Simulation summary

Within DFT-HSE06, monoclinic Ca2 Cr1 F6 (No. 14) is found to have a calculated minimum direct band gap of 3.98 eV.